Simulation summary

[HSE06-D3(BJ)//r²SCAN+rVV10] clean Ge(001)-(2×1) apart from the reaction site, reaction SiHCl2* → SiHCl* + Cl* (decomposition of an adsorbed fragment; the group's Cl moves to a surface Ge atom that is three or more bonds from its site, and its Si atom bonds to a surface Ge atom that is two bonds from its site) at the two atoms of one dimer (Ge-SiHCl2 and Ge-H), 2.56 nm² cell (remark: r2SCAN+rVV10 missed its lab check on barriers; a state with two lone dangling bonds may have a lower, spin-polarized form; the reference surface relaxed to a lower form): forward reaction barrier, Ea,fwd = 1.28 eV, energy barrier of the reverse step = 0.61 eV
[HSE06-D3(BJ)//r²SCAN+rVV10] α-cristobalite SiO2(101) with 4.9 single silanols per nm², reaction O-SiH2(NHtBu)* + HCOOH → O-SiH2(O2CH)* + tBuNH2 (co-reactant's ligand exchange; following O-H* + SiH2(NHtBu)2 → O-SiH2(NHtBu)* + tBuNH2; the grafted Si is bonded to one O of the surface), 1.63 nm² cell (remark: r2SCAN+rVV10 missed its lab check on barriers; a barrierless path may exist; a higher saddle may lie on the way; a lower path may exist; the saddle covers only a later part of the step): activation energy from the adsorbed state = 0.34 eV, transition state energy ETS referenced to the non-interacting reactants = -0.39 eV, effective activation barrier E_eff (maximum height of any state above any preceding state, desorption included) = 0.77 eV
[RPBE//r²SCAN+rVV10] Si₃N₄ (amorphous, surface NH₂: 4.3 nm⁻², surface NH: 4.3 nm⁻²), etch step (*N)SiF3 + HF(g) → *NH + SiF4(g) (HF breaking the last Si-N back bond; once the site has reacted with 2 HF; the site also has a dative bond to *NH2), at the Si that starts bonded to F at 1.61, F at 1.61, F at 1.63, N at 1.73 and N at 2.15 Å, whose 1.73 Å bond breaks, 1.16 nm² cell (remark: r2SCAN+rVV10 missed its lab check on barriers; a barrierless path may exist; its edge-sharing tetrahedra may be unusually reactive; one patch of a glass that a learned potential made; one site of one small amorphous model; the saddle covers only part of the step; the surface is metastable, as it has a lower form): activation energy from the adsorbed state = 1.53 eV, transition state energy ETS referenced to the free reactants = 1.01 eV, transition-state energy relative to the adsorbed products = 1.98 eV
[rev-vdW-DF2//r²SCAN+rVV10] otherwise hydrogen-terminated Si(001) 2x1 surface with rebonded SB-type steps, reaction Br* + H* → HBr(g) (recombinative desorption) at the two atoms of the upper terrace's last dimer (Si-Br and Si-H), 4.73 nm² cell (remark: r2SCAN+rVV10 missed its lab check on barriers; a structure isn't fully relaxed; no saddle was found): forward reaction barrier, Ea,fwd = 2.79 eV